Within r²SCAN, an O vacancy holding one H in amorphous In-Sn oxide (In:Sn = 1:1) (charge -1, with H bonded to In at 1.84 Å, Sn at 1.96 Å, and 2.49 Å from the nearest O) (remark: a learned potential made the glass; this method's wavenumbers just missed their lab check) is found to have a highest harmonic wavenumber of H of 1461 cm-1 and a Bader charge of H of -0.46 e.